First-principles data

compound  symmetry  expt.  theory  result
barium zirconate (BaZrO$_{3}$)  R$\bar{3}$  BaZrO3 (Pm-3m): density 6.26 g/cm³ (pycnometry)  r2SCAN meta-GGA  calculated density 5.605 g/cm3; average nearest-neighbor distance 2.179 angstrom; lattice parameter a 5.767 angstrom; c-axis length 17.07 angstrom; average bond length from Ba to its 6 closest atoms 2.712 angstrom
Zn$_{2}$HfSnO$_{6}$  P2$_{1}$/c  -  r2SCAN meta-GGA  calculated density 7.810 g/cm3; average nearest-neighbor distance 2.018 angstrom; lattice parameter a 5.306 angstrom; lattice parameter b 5.364 angstrom; c-axis length 9.442 angstrom; cell angle beta (conventional cell) 124.0 deg